DFT results

Silicon on the boron site in Ga3Al2BAs6 [C2, No. 5] (16.7% Si-doped) was studied in DFT-r2SCAN, where its cell length a equals 5.561 Å, its b lattice parameter equals 16.65 Å, its c-axis length equals 5.549 Å, its average nearest-neighbor distance at the 4-coordinate dopant site equals 2.384 Å and its volumetric strain based on volume per atom equals 1.489 %.
Within DFT-PBEsol, a (0001)-oriented film of Fe2Al (~10 Å thick ({111} of the parent cubic lattice)) is found to have a cell length a of 4.005 Å, an average nearest-neighbor distance ⟨dNN⟩ of 2.366 Å and a vertical height h between the lowest and highest atoms of 8.776 Å.